Calculated properties

| Formula | System | Theory | ΔE$_{ads}$(CO) at the RPBE level [eV] | ΔE$_{ads}$(COOH) at the RPBE level [eV] | RPBE adsorption energy difference (CO minus COOH) [eV] |
|---|---|---|---|---|---|
| Bi2Te3-type indium(III) telluride | (0001)-oriented surface | RPBE | -0.01 | 0.30 | -0.31 |